compound & symmetry & case & method & result \\
\hline
CuZnS2 & Pmc21 & - & PET-OMAD-S (machine-learned potential) & polycrystalline shear modulus in the Voigt-Reuss-Hill approximation 19.40 GPa; Young's modulus (Voigt–Reuss–Hill average) 53.92 GPa \\
CuAu-ordered AlGaN2 & P-4m2 & -1% biaxial strain in the (001) plane & r2SCAN+D3(BJ) & atomic volume 10.7 Å³/atom \\